{"formula": "low-density a-InGaZnO4 model with ρ = 5.53 g·cm⁻³", "case": "Ga atom (bonded to 5 O at 1.87 to 2.14 Å), defect-free, quenched sample 7", "xc": "LAK on r2SCAN geometries", "remark": "such values missed their lab check; a learned potential made the glass", "gallium-71 quadrupolar coupling C_Q [MHz]": -18.9}